{"formula": "GeSi2C2Sn", "sg": "Pmm2", "xc": "SOGGA", "DOS near E_F (about ±0.4 eV) [states/eV per atom]": 0.166}